| Compound | Symmetry | Method | Electronic permittivity | Ionic permittivity | Refractive index | Birefringence | Reflectance below the gap | Electronic polarisability [Å³ per formula unit] |
|---|---|---|---|---|---|---|---|---|
| Ca5SeS4 | No. 12 | DFT-r2SCAN | 4.69 | 6.25 | 2.17 | 0.002 | 0.136 | 31.2 |